Computed values

With LDA on r2SCAN+rVV10 geometries, we obtain for a substrate-free ZrO$_2$ film 6 cation layers thick, cut parallel to the (101) plane of the tetragonal P42/nmc crystal (indexed on a 3.6 × 3.6 × 5.2 Å cell, with 2 H2O taken up on each face, doped with 1 Si for Zr per 45 Å² cell, dopants in the outermost cation layer) (remark: the same calculation in r2SCAN+rVV10 missed its lab check) a Si segregation energy relative to the slab centre (negative if favourable) of -0.941 eV per Si.